Calculated properties

Crystal & System & Method & Remark & Isotropic hyperfine interaction constant of the ¹⁷O nucleus [MHz] & Smallest-magnitude principal value of the ¹⁷O hyperfine tensor [MHz] & ¹⁷O hyperfine coupling A$_{yy}$ (intermediate-magnitude principal value) [MHz] & Principal ¹⁷O HFCC (largest in magnitude) [MHz] \\
\hline
indium gallium oxide (amorphous, 1 In per 2 Ga) & O atom (neighbours Ga at 1.89 Å (which has 3 O), Ga at 1.93 Å (4 O), Ga at 2.09 Å (5 O), In at 2.35 Å (6 O); 3.69 Å from the defect) at an O vacancy holding one H (charge 0; as H on metal; the missing O was bonded to 2 Ga; nearest metals Ga at 1.6 Å, Ga at 1.9 Å, Ga at 2.6 Å, In at 3.2 Å and Ga at 3.5 Å) & HSE06 on r²SCAN geometries & not checked against measurements; a learned potential made the glass; it may ionize in a larger cell; this form is never the stable one in HSE06 & -61.3 & -50.7 & -51.0 & -82.0 \\
a-InGaZnO$_{4}$ (cooling rate 270 K/ps) & O atom (neighbours Ga at 1.85 Å (which has 3 O), Zn at 1.94 Å (4 O), In at 2.19 Å (6 O), Zn at 2.34 Å (4 O); 2.92 Å from the defect) at an O vacancy (charge +1; the missing O was bonded to 2 Ga and 1 Zn; nearest metals Ga at 1.8 Å, Ga at 2.0 Å, Zn at 2.5 Å, Zn at 3.1 Å and In at 3.3 Å) & HSE06 on r²SCAN geometries & not checked against measurements; a learned potential made the glass; this form is never the stable one in HSE06 & -23.1 & -16.0 & -16.2 & -37.3 \\
indium zinc oxide (amorphous, 5 In per 1 Zn) & O atom (neighbours Zn at 1.88 Å (which has 4 O), Zn at 1.97 Å (4 O), In at 2.06 Å (4 O); H at 2.29 Å; 2.29 Å from the defect) with the most spin in its sphere at interstitial H (charge 0; as H on metal; nearest metals Zn at 1.7 Å, In at 2.1 Å, In at 3.0 Å, In at 3.1 Å and In at 3.2 Å) & HSE06 on r²SCAN geometries & a learned potential made the glass; the structure isn't a minimum in HSE06; this form is never the stable one in HSE06 & -31.0 & 27.0 & 28.0 & -147 \\
amorphous phase of In-Ga-Zn-O with 1:4:1 cation stoichiometry & O atom (neighbours Ga at 1.85 Å (which has 3 O), Ga at 1.85 Å (4 O), Ga at 1.92 Å (5 O); 2.95 Å from the defect) at an O vacancy (charge +1; the missing O was bonded to 1 In and 2 Ga; nearest metals Ga at 1.7 Å, Ga at 2.2 Å, In at 2.5 Å, Ga at 3.1 Å and Ga at 3.4 Å) & HSE06 on r²SCAN geometries & not checked against measurements; a learned potential made the glass; this form is never the stable one in HSE06 & -70.3 & -58.8 & -59.2 & -92.8 \\
amorphous phase of In-Ga-Zn-O with 1:1:4 cation stoichiometry & O atom (neighbours Ga at 1.85 Å (which has 4 O), Zn at 1.93 Å (3 O), Zn at 2.23 Å (4 O), In at 2.37 Å (5 O); 3.3 Å from the defect) at an O vacancy (charge +1; the missing O was bonded to 4 Zn; nearest metals Zn at 1.9 Å, Zn at 1.9 Å, Zn at 2.7 Å, Zn at 2.7 Å and Zn at 3.4 Å) & LAK on r²SCAN geometries & not checked against measurements; a learned potential made the glass; it may ionize in a larger cell; this form is never the stable one in HSE06 & -32.4 & -24.3 & -24.8 & -48.1 \\
amorphous In-Ga-Zn oxide (In:Ga:Zn = 2:3:1) & O atom (neighbours Ga at 1.85 Å (which has 5 O), Zn at 2.01 Å (5 O), In at 2.20 Å (5 O), In at 2.26 Å (6 O); 2.84 Å from the defect) at an O vacancy (charge +1; the missing O was bonded to 2 In and 2 Ga; nearest metals Ga at 1.9 Å, In at 2.0 Å, In at 2.6 Å, Ga at 2.7 Å and Zn at 3.0 Å) & HSE06 on r²SCAN geometries & not checked against measurements; a learned potential made the glass; this form is never the stable one in HSE06 & -45.6 & -34.5 & -34.6 & -67.7 \\
gallium zinc oxide (amorphous, 5 Ga per 1 Zn) & O atom (neighbours Ga at 1.84 Å (which has 5 O), Ga at 1.85 Å (3 O), Zn at 2.04 Å (5 O); 3.39 Å from the defect) at an O vacancy holding two H (charge +1; as H2; the missing O was bonded to 3 Ga; nearest metals Ga at 1.7 Å, Ga at 2.6 Å, Ga at 2.8 Å, Ga at 2.9 Å and Ga at 3.4 Å) & r²SCAN & not checked against measurements; a learned potential made the glass; this form is never the stable one in HSE06 & -65.2 & -51.8 & -52.3 & -91.6 \\
gallium zinc oxide (amorphous, 1 Ga per 1 Zn) & O atom (neighbours Ga at 1.87 Å (which has 4 O), Zn at 1.99 Å (3 O), Ga at 2.10 Å (5 O), Zn at 2.18 Å (4 O); 3.2 Å from the defect) at an O vacancy (charge +1; the missing O was bonded to 1 Ga and 3 Zn; nearest metals Zn at 1.9 Å, Zn at 2.0 Å, Zn at 2.1 Å, Ga at 2.1 Å and Ga at 3.2 Å) & HSE06 on r²SCAN geometries & not checked against measurements; a learned potential made the glass; this form is never the stable one in HSE06 & -46.0 & -38.4 & -38.7 & -60.9 \\
glassy Ga$_{2}$O$_{3}$ & O atom (neighbours Ga at 1.89 Å (which has 4 O), Ga at 1.89 Å (4 O), Ga at 1.90 Å (3 O); 2.52 Å from the defect) at an O vacancy holding one H (charge 0; as H on metal; the missing O was bonded to 3 Ga; nearest metals Ga at 1.7 Å, Ga at 1.9 Å, Ga at 2.5 Å, Ga at 3.3 Å and Ga at 3.3 Å) & LAK on r²SCAN geometries & not checked against measurements; a learned potential made the glass; this form is never the stable one in HSE06 & -67.4 & -58.4 & -58.6 & -85.3 \\
amorphous In-Ga-Zn oxide (In:Ga:Zn = 1:3:2) & O atom (neighbours Ga at 1.82 Å (which has 3 O), Ga at 1.93 Å (4 O), Zn at 2.11 Å (4 O); 1.92 Å from the defect) at an O vacancy (charge +1; the missing O was bonded to 3 Ga; nearest metals Ga at 1.7 Å, Ga at 1.8 Å, Ga at 1.9 Å, Zn at 3.5 Å and Zn at 3.5 Å) & r²SCAN & not checked against measurements; a learned potential made the glass; this form is never the stable one in HSE06 & -58.6 & -41.9 & -42.8 & -91.0 \\
amorphous phase of In-Ga-Zn-O with 1:2:1 cation stoichiometry & O atom (neighbours Ga at 1.86 Å (which has 3 O), Zn at 1.93 Å (4 O), In at 2.06 Å (5 O); 3.09 Å from the defect) at an O vacancy (charge +1; the missing O was bonded to 2 Ga and 1 Zn; nearest metals Zn at 1.8 Å, Ga at 1.9 Å, Ga at 2.3 Å, Ga at 2.9 Å and Ga at 3.6 Å) & LAK on r²SCAN geometries & not checked against measurements; a learned potential made the glass; this form is never the stable one in HSE06 & -54.9 & -44.8 & -45.2 & -74.7 \\
gallium zinc oxide (amorphous, 2 Ga per 1 Zn) & O atom (neighbours Ga at 1.85 Å (which has 4 O), Zn at 1.91 Å (4 O), Ga at 1.92 Å (5 O); 2.63 Å from the defect) at an O vacancy (charge +1; the missing O was bonded to 3 Ga; nearest metals Ga at 1.9 Å, Ga at 2.1 Å, Ga at 2.4 Å, Ga at 2.8 Å and Zn at 3.1 Å) & r²SCAN & not checked against measurements; a learned potential made the glass; this form is never the stable one in HSE06 & -41.7 & -28.8 & -29.2 & -67.2 \\
amorphous phase of In-Ga-Zn-O with 1:1:2 cation stoichiometry & O atom (neighbours Ga at 1.93 Å (which has 3 O), Zn at 2.03 Å (4 O), In at 2.19 Å (5 O), In at 2.33 Å (7 O); 2.81 Å from the defect) at an O vacancy (charge +1; the missing O was bonded to 1 In, 1 Ga and 1 Zn; nearest metals Ga at 1.6 Å, In at 2.0 Å, Zn at 2.4 Å, Zn at 3.2 Å and Zn at 3.3 Å) & HSE06 on r²SCAN geometries & not checked against measurements; a learned potential made the glass; this form is never the stable one in HSE06 & -49.9 & -39.6 & -40.0 & -70.0 \\
indium zinc oxide (amorphous, 1 In per 5 Zn) & O atom (neighbours Zn at 1.96 Å (which has 4 O), Zn at 2.04 Å (4 O), Zn at 2.06 Å (4 O), In at 2.11 Å (4 O); 3.11 Å from the defect) at an O vacancy (charge +1; the missing O was bonded to 2 In and 2 Zn; nearest metals Zn at 2.0 Å, In at 2.3 Å, Zn at 2.5 Å, In at 2.9 Å and Zn at 3.3 Å) & HSE06 on r²SCAN geometries & not checked against measurements; a learned potential made the glass; it may ionize in a larger cell; this form is never the stable one in HSE06 & -73.2 & -62.9 & -63.0 & -93.6 \\
indium zinc oxide (amorphous, 1 In per 3 Zn) & O atom (neighbours Zn at 1.95 Å (which has 4 O), Zn at 1.97 Å (4 O), Zn at 1.98 Å (4 O), Zn at 2.00 Å (5 O); 2.35 Å from the defect) at interstitial H (charge 0; as H on metal; nearest metals Zn at 1.7 Å, Zn at 1.8 Å, Zn at 2.8 Å, Zn at 2.9 Å and In at 2.9 Å) & r²SCAN & a learned potential made the glass; the structure isn't a minimum in HSE06; this form is never the stable one in HSE06 & -36.8 & -10.0 & -10.0 & -90.3 \\
indium gallium oxide (amorphous, 1 In per 1 Ga) & O atom (neighbours In at 2.11 Å (which has 7 O), In at 2.13 Å (5 O), In at 2.17 Å (4 O), In at 2.27 Å (7 O); 2.96 Å from the defect) at an O vacancy (charge +1; the missing O was bonded to 3 In and 1 Ga; nearest metals In at 2.1 Å, In at 2.2 Å, In at 2.5 Å, Ga at 3.2 Å and Ga at 3.2 Å) & r²SCAN & not checked against measurements; a learned potential made the glass; this form is never the stable one in HSE06 & -76.0 & -65.0 & -66.0 & -98.0 \\
indium zinc oxide (amorphous, 1 In per 2 Zn) & O atom (neighbours Zn at 2.07 Å (which has 4 O), In at 2.09 Å (4 O), In at 2.13 Å (5 O), In at 2.64 Å (5 O); 2.39 Å from the defect) at an O vacancy (charge +1; the missing O was bonded to 2 In and 1 Zn; nearest metals Zn at 1.7 Å, In at 1.8 Å, In at 2.3 Å, In at 3.3 Å and Zn at 3.6 Å) & HSE06 on r²SCAN geometries & not checked against measurements; a learned potential made the glass; this form is never the stable one in HSE06 & -44.3 & -34.2 & -35.3 & -63.5 \\
amorphous In-Ga-Zn oxide (In:Ga:Zn = 1:3:6) & O atom (neighbours Ga at 1.84 Å (which has 3 O), Ga at 1.84 Å (4 O), Zn at 1.97 Å (4 O); 3.09 Å from the defect) at an O vacancy (charge +1; the missing O was bonded to 2 Ga and 2 Zn; nearest metals Ga at 1.8 Å, Zn at 1.9 Å, Ga at 2.4 Å, Zn at 2.4 Å and Ga at 3.5 Å) & HSE06 on r²SCAN geometries & not checked against measurements; a learned potential made the glass; this form is never the stable one in HSE06 & -35.0 & -20.7 & -21.1 & -63.1 \\
gallium zinc oxide (amorphous, 1 Ga per 5 Zn) & O atom (neighbours Zn at 1.93 Å (which has 3 O), Zn at 1.95 Å (4 O), Zn at 2.00 Å (4 O), Zn at 2.14 Å (5 O); 3.65 Å from the defect) at an O vacancy (charge +1; the missing O was bonded to 5 Zn; nearest metals Zn at 2.2 Å, Zn at 2.2 Å, Zn at 2.3 Å, Zn at 2.4 Å and Zn at 2.7 Å) & r²SCAN & not checked against measurements; a learned potential made the glass; it may ionize in a larger cell; this form is never the stable one in HSE06 & -37.7 & -29.2 & -29.4 & -54.6 \\
amorphous In-Ga-Zn oxide (In:Ga:Zn = 2:1:1) & O atom (neighbours Ga at 1.80 Å (which has 3 O), Ga at 2.01 Å (5 O), In at 2.11 Å (6 O); 2.75 Å from the defect) at an O vacancy (charge +1; the missing O was bonded to 2 In and 1 Ga; nearest metals Ga at 1.8 Å, In at 2.1 Å, In at 2.4 Å, In at 2.8 Å and Ga at 3.4 Å) & r²SCAN & not checked against measurements; a learned potential made the glass; this form is never the stable one in HSE06 & -28.0 & -14.7 & -14.9 & -54.5 \\
indium zinc oxide (amorphous, 1 In per 1 Zn) & O atom (neighbours Zn at 2.03 Å (which has 4 O), In at 2.17 Å (5 O), In at 2.31 Å (4 O), In at 2.49 Å (5 O); 3.02 Å from the defect) at an O vacancy (charge +1; the missing O was bonded to 2 In and 1 Zn; nearest metals In at 2.0 Å, Zn at 2.1 Å, In at 2.3 Å, In at 3.1 Å and Zn at 3.8 Å) & LAK on r²SCAN geometries & not checked against measurements; a learned potential made the glass; it may ionize in a larger cell; this form is never the stable one in HSE06 & -64.9 & -54.4 & -54.5 & -85.8 \\
amorphous phase of In-Ga-Zn-O with 3:2:1 cation stoichiometry & O atom (neighbours Ga at 1.86 Å (which has 4 O), In at 2.13 Å (4 O), In at 2.44 Å (6 O), In at 2.44 Å (6 O); 2.93 Å from the defect) at an O vacancy (charge +1; the missing O was bonded to 3 In and 1 Ga; nearest metals In at 1.9 Å, In at 2.3 Å, In at 2.5 Å, Ga at 2.8 Å and In at 3.8 Å) & HSE06 on r²SCAN geometries & not checked against measurements; a learned potential made the glass; it may ionize in a larger cell; this form is never the stable one in HSE06 & -51.1 & -39.4 & -39.6 & -74.4 \\